[HSE06] TiCr5 [C2/m] (remark: without LO-TO splitting): highest phonon wavenumber at q = 0 (without LO–TO splitting) = 375 cm⁻¹